Computed values

With DFT (r2SCAN), we obtain for Ca4PtGa3 in Pmm2 a Ca-3d N(EF) per eV per Ca atom of 0.36, a Pt-5d N(EF) per eV per Pt atom of 0.19, a Ga-4s N(EF) per eV per Ga atom of 0.029 and a Ga-4p N(EF) per eV per Ga atom of 0.70.

Calculations on Zn₇Mg₄Sc in P3m1 with DFT (r2SCAN) yield a stiffness matrix element C11 of 128 GPa, a stiffness matrix element C12 of 45.1 GPa, a stiffness matrix element C13 of 43.5 GPa, a stiffness matrix element C33 of 114 GPa, a stiffness matrix element C44 of 27.9 GPa and a stiffness matrix element C14 of -2.5 GPa.

Calculations on RuNiLaAs₂ in P4/nmm with DFT (r2SCAN) yield a worst-axis resistivity scaling figure of merit ρ0 × λ of 23.1 ×10⁻¹⁶ Ω m².

Calculations on Ga₃AgPd₄Sr₂ in P-4m2 with DFT (r2SCAN) yield an avg. Bader vol. (Sr) of 18.6 Å³, an avg. Bader vol. (Pd) of 23.2 Å³, an avg. Bader vol. (Ag) of 20.7 Å³ and an avg. Bader vol. (Ga) of 17.4 Å³.

With r²SCAN+rVV10, we obtain for C₈H₅Mn₂NO₈ in P-1 an electric field gradient (EFG) Vzz at nitrogen nuclei of -7.83 ×10²¹ V/m², a (Vxx − Vyy)/Vzz at the N site of 0.25, a magnitude of CQ(N) of 3.87 MHz and a position of the highest-frequency peak in the nitrogen NQR spectrum of 3.15 MHz.

With DFT (r2SCAN), we obtain for Ru2ZrGa in P4/mmm a shortest Ru–Ga bond length of 2.71 Å and a shortest Ru–Zr bond length of 2.71 Å.

With r²SCAN+rVV10, we obtain for P4N4F8 in P21/c a n(P 3p) per atom summed over filled states of 1.2, a normalized first moment of the occupied P 3p projected density of states about the VBM of -6.89 eV, a n(N 2p) per atom summed over filled states of 4.4, a normalized first moment of the occupied N 2p projected density of states about the VBM of -2.87 eV, a n(F 2p) per atom summed over filled states of 5.4 and a normalized first moment of the occupied F 2p projected density of states about the VBM of -5.67 eV.

Calculations on InNi₅Se in P4/mmm with DFT (r2SCAN) (remark: metallic, and in good metals electrons carry most of the heat) yield a Pugh's ductility index (B/G) of 3.28, a compressional wave velocity of 5.08 km s⁻¹, a vt of 2.37 km s⁻¹, a Debye sound velocity vD of 2.66 km s⁻¹, a ΘD of 338 K and a minimal lattice thermal conductivity (k_min) of 0.99 W/mK.